Calculated properties

[r2SCAN meta-GGA] CuS4ScZr(121) (Imma, No. 74): surface energy σ = 0.72 J m⁻²
[r2SCAN meta-GGA] Mn3Pd(110) (Pm-3n, No. 223): surface energy σ = 1.63 J m⁻²